Calculated properties

compound, space group, case, functional, remark, result
clean ruthenium (0001) surface, -, "reaction Ru(tmm)(CO)3 → C7H5O3Ru* + H* (by C-H scission; Ru(tmm)(CO)3 = tricarbonyl(trimethylenemethane)ruthenium) at a full inhibitor layer of trimethylamine (bound by NMe3 → C3H8N* + ½ H2; 3.2 per nm²), less one molecule per cell,, 1.57 nm² of surface per supercell", r²SCAN+rVV10, not checked against measurements; other bonds change too, ΔE_rxn (separated reactants → adsorbed products) -3.78 eV
"P-doped silica glass (PSG, atomic P/Si = 1/8, Si₃₂P₄O₇₄ supercell)", -, "reaction P-O + H2 → P-H + H-O of one molecule with one P-O bond, at one 1.55 Å bond between the attacked P (bonded to 4 O) and the leaving O (bonded to 1 P and 1 Si, bond angle 147°), selected for its low transition state", r²SCAN on r²SCAN+rVV10 geometries, not checked against measurements; the glass is a bond-switching model, energy of the pre-reaction complex relative to the gas-phase molecule and the bare glass 0.07 eV
a-InGaZnO₄ model prepared by cooling at 270 K/ps, -, hydroxyl's O at interstitial H (charge +1), HSE06 on r²SCAN geometries, such values missed their lab check; a learned potential made the glass; some sites include a lasting rearrangement of the glass, mean magnitude of the ¹⁷O quadrupolar coupling constant C_Q over 32 sites 5.61 MHz; minimum absolute nuclear quadrupole coupling constant C_Q of oxygen-17 among 32 sites 2.80 MHz; maximum magnitude of the ¹⁷O quadrupolar coupling constant C_Q over 32 sites 7.21 MHz; standard deviation (1σ) of the magnitude of the ¹⁷O quadrupolar coupling constant C_Q over 32 sites 0.97 MHz; average magnitude of C_Q = e²qQ/h for ¹⁷O over the 6 sites with a bonding environment of 2 In and 1 Zn 5.40 MHz; average magnitude of C_Q = e²qQ/h for ¹⁷O over the 4 sites with a bonding environment of 1 In and 1 Ga 6.38 MHz
a-SiO₂ substrate with 4.1 Si-CH₃ sites per square nanometre, -, "reaction Mo(CO)6 → MoC6O6(CH3)* (in which the surface's Si-C bond parts, with what it took from the surface in brackets), surface cell area 1.45 nm², p = 10 Pa", transition-state theory on r²SCAN+rVV10, this method missed its lab check on sticking probabilities; may include the release of crowding strain; one patch of a glass that a learned potential made; the slab may have a lower form; with estimated vibrations, "log10 of the site-normalized net reaction rate in s⁻¹ at 150 °C, with competing channels neglected -35.3; log10 of the site-normalized net reaction rate in s⁻¹ at 250 °C, with competing channels neglected -28.4; log10 of the site-normalized net reaction rate in s⁻¹ at 350 °C, with competing channels neglected -23.7; log10 of the site-normalized net reaction rate in s⁻¹ at 450 °C, with competing channels neglected -20.2"
isolated neutral Cl–Rh diatomic system, -, energetically lowest electronic state obtained, scalar-relativistic r²SCAN, -, E_HOMO at R = 1.2 Å -5.20 eV; E_HOMO at R = 1.3 Å -5.34 eV; E_HOMO at R = 1.4 Å -5.38 eV; E_HOMO at R = 1.5 Å -5.36 eV; E_HOMO at R = 1.6 Å -5.32 eV; E_HOMO at R = 1.8 Å -5.29 eV
non-crystalline HfO₂ with 6.7 surface OH groups per square nanometer, -, "reaction AsH3 → AsH2* + H*, 1.19 nm² of surface per supercell", HSE06-D3(BJ)//r²SCAN+rVV10, not checked against measurements; one patch of a glass that a learned potential made, ΔE_rxn (separated reactants → adsorbed products) 1.22 eV
reaction Ir(C2H4)2(Cp)* + O* → Ir(cyclo[CCHCHCHCH])(C2H4)2* + OH* on Ir(111), -, -, rev-vdW-DF2, this method puts whole depositions too far uphill, "energy change of the surface reaction, each species adsorbed on its own -2.45 eV"
Hf(NEtMe)4 adsorbed on bare Cu(111), -, "coverage 0.67 per nm², intact", rev-vdW-DF2, the same calculation in r2SCAN+rVV10 missed its lab check, adsorption energy E_ads (negative = exothermic) -1.39 eV
the reactant complex of the gas-phase ligand exchange SiH3N(CH3)2 + Al(C2H5)3 → SiH3CH2CH3 + Al(N(CH3)2)(C2H5)2, -, singlet, ωB97X-D3(BJ), -, silicon–nitrogen distance for the bond that the reaction cleaves 1.78 Å; Mayer bond order (MBO) of the Si–N bond cleaved during the reaction 0.89; aluminum–carbon distance for the bond that the reaction cleaves 1.99 Å; Mayer bond order (MBO) of the Al–C bond cleaved during the reaction 1.01; separation of the silicon and carbon atoms between which the reaction forms a bond 3.33 Å; Mayer bond order (MBO) of the Si–C bond created during the reaction 0.03
zincblende gallium(III) arsenide, F-43m, "vacancy–H complex (V_Ga–Hᵢ), charge -2, atom: As with 3 Ga at 2.41 to 2.42 Å, 2.2 Å from the defect", PBEsol ΔSCF on r²SCAN geometries, such values missed their lab check; one k-point can split like atoms by about 0.3 eV, As 3d binding energy shift with respect to the pristine bulk -1.02 eV
amorphous SiBCN network in which 8% of the atoms are hydrogen (simulation cell Si₂₈B₂₄N₅₄C₈H₁₀), -, "reaction Si-N + HF → Si-F + H-N of one molecule with one Si-N bond, for a single 1.8 Å bond selected for its low transition-state energy, attacked Si coordinated by 3 N and 1 C, leaving N by 3 Si at 100° and 107° to that bond", r²SCAN+rVV10, not checked against measurements; the glass is a bond-switching model; this glass's gap and easiest reactions may be those of defects, energy of the pre-reaction complex relative to the gas-phase molecule and the bare glass -0.91 eV
zero-bias MIM junction of FE Hf₀.₅Zr₀.₅O₂(111) (Pca2_1) with Ru(0001) on both sides, -, "6 cation planes thick, ordered alloy, at +1% biaxial strain, hcp Ru strained to fit the film, abrupt single-domain model, polarization counted from cubic fluorite", TASK on r²SCAN+rVV10 geometries, the same calculation in HSE06 missed its lab check, electron SBH at the interface on the tail side of the polarization vector 2.20 eV; Φn (P pointing toward the interface) 2.40 eV; hole Schottky barrier height with polarization pointing away from the interface 3.08 eV; φBp at the interface where P points from the film into the electrode 2.88 eV
an isolated pair of neutral Xe and Ir atoms, -, "lowest electronic state found, relative to the separate atoms", scalar-relativistic CCSD(T), not checked against measurements, V(r = 1 Å) 341.0 eV; V(r = 1.1 Å) 218.5 eV
NH₃ on Rh(111), -, slab area 1.01 × 10⁻¹⁴ cm² per cell, rev-vdW-DF2, -, "average binding energy per adsorbate at 7.0 per nm², with negative meaning bound -0.60 eV"
CaAl₂, Fd-3m, interstitial N (Nᵢ), RPBE, not checked against measurements, "defect formation energy relative to the lowest-energy N site at the Al-rich limit where a native defect becomes spontaneous 0.00 eV; defect formation energy relative to the lowest-energy N site at the Ca-rich limit where a native defect becomes spontaneous 0.00 eV; formation energy relative to the most stable N site, at the midpoint of the chemical potential range 0.00 eV"
Si dangling orbital (•Si≡Ge2O) in the near-interface region of HfO₂/SiO₂ on (001)-oriented Si₀.₇₅Ge₀.₂₅ strained to the Si lattice, -, "0.4 Å into the Si0.75Ge0.25 from interface 4, the lower (001) face of Si0.75Ge0.25 against SiO2, total charge 0, reaction: among the atoms of Si• + H2S, a step that breaks Hf-S and forms Si-S and Hf-H", LC-ωPBE, one path at one site in one model; not checked against measurements, "energy difference between final and initial states, E_f − Ei 0.60 eV"
otherwise H-terminated 4H-SiC(000-1) with bilayer steps, -, "reaction NH3(g) → NH2* + H* (dissociative adsorption) at two neighbouring atoms of a step's edge (bare Si and bare Si), slab model with a 2.62 nm² lateral cell", r²SCAN+rVV10, -, difference in zero-point energy between the transition state and the adsorbed state -0.09 eV
SnO2 (P42/mnm) with Nb on 4.17% of the Sn sites (1.1×10²¹ cm⁻³), -, "periodic array of neutral dopants, at the undoped r2SCAN lattice, no spin-orbit coupling", LAK on r²SCAN geometries, "the same calculation in HSE06 missed its lab check; dopant states pin the Fermi level, so the carrier count is an estimate", "Burstein–Moss shift ΔEBM (undoped host, rigid bands, same electron concentration) 0.380 eV; optical effective mass for the same electron doping modeled by a rigid Fermi-level shift in the undoped host 0.280 m_e; ħω_p (unscreened, undoped host in the RBA, equal electron density) 0.752 eV"
"SiH₃(NiPr₂) on hydroxyl-covered wurtzite ZnO (10-10) with μ1-OH, bridging OH and H₂O densities of 3.0, 3.0 and 3.0 nm⁻², respectively", -, associative (non-dissociative) adsorption at 0.75 nm⁻², RPBE-D3//r²SCAN+rVV10, "not checked against measurements; at best metastable, as a reacted form is lower in r2SCAN+rVV10", adsorption energy E_ads (negative = exothermic) -0.66 eV
reaction Cu(dmap)* + H* → Cu* + Hdmap* on Al-terminated θ-CuAl2(001), -, "Hdmap: 1-dimethylamino-2-propanol, dmap: 1-dimethylamino-2-propoxide", harmonic transition-state theory on rev-vdW-DF2, "this method missed its lab check on barriers; the saddle is only one stage's, and another may be higher; DFT didn't follow the whole path", "log10 k_fwd (s⁻¹ per site, unit coverages) at 200 °C -4.6; log10 k_fwd (s⁻¹ per site, unit coverages) at 300 °C -1.4; log10 k_fwd (s⁻¹ per site, unit coverages) at 400 °C 0.8"
the reaction SiHBr* → SiH* + Br* on Mo(321), -, -, RPBE//rev-vdW-DF2, "no saddle, as the path falls straight to the products", E_max(proposed path) − E(adsorbed reactant) 0.10 eV
polar orthorhombic ZrO₂ (space group 29) with cation-site La at 6.25% and compensating O vacancies on 1.56% of the O sublattice, -, "zero stress, single Zr₃₀La₂O₆₃ SQS, homogeneous polarization switching via Pbcm, O ions crossing the cation planes", r²SCAN+rVV10, not checked against measurements, "ferroelectric switching barrier 123.7 meV per formula unit; energy offset of the reversed-polarization state from the starting state, without dopant migration 5.3 meV per formula unit; switched charge density along c divided by two (Ps) 65.4 μC/cm2"
silicon, Fd-3m, "Ni substituting for Si at the interstitial-type Frank partial, Burgers vector 1/3⟨111⟩, line along ⟨110⟩, fault plane (111), core structure: 5/7 ring, with every atom fourfold, one defect per 15.4 Å of line", r²SCAN, -, "shortest interatomic distance from Ni in the bulk crystal (charge state -1) 2.25 Å; Lowdin charge of Ni, bulk defect in charge state -1 0.61 e; Hirshfeld μ(Ni), bulk site, charge state -1 1.00 Bohr magnetons"
clean 2×1 Si(001) with all top-layer sites occupied by antimony, -, "neutral Ge atom on Si's site, slab model with a 2.36 nm² lateral cell", r²SCAN+rVV10, this method missed its lab check; includes a rearrangement of the surface, "E(layer 3, under a dimer row) − E(layer 9) 0.04 eV"